Sc3Sn7 (Cmmm); DFT (r2SCAN); nearest neighbours (Sn–Sn): 2.95 Å; nearest neighbours (Sc–Sn): 3.05 Å
triclinic W₃Ca₃N₅ (#2); DFT (r2SCAN); nearest neighbours (W–N): 1.84 Å; nearest neighbours (Ca–N): 2.25 Å
trigonal NpLi₂Rb₃Cl₉ (#164); r2SCAN+U; nearest neighbours (Li–Cl): 2.34 Å; nearest neighbours (Np–Cl): 2.60 Å; nearest neighbours (Rb–Cl): 3.37 Å
orthorhombic CuCoLa₂ (#38); DFT (r2SCAN); nearest neighbours (Co–Cu): 2.76 Å; nearest neighbours (La–Cu): 2.94 Å; nearest neighbours (La–Co): 3.00 Å